DFT results

Crystal; Space group; System; Method; Result
LiIn4F5; I4/m; -; SevenNet-0+D3(BJ) (machine-learned potential); lowest zone-center optical phonon frequency (negative if imaginary) -38.84 cm⁻¹
Zn3MgO4; Cmmm, No. 65; ε_[100] = -1.6%, uniaxial; PET-MAD-S 1.6 (machine-learned potential); mean atomic volume 9.6 Å^3/atom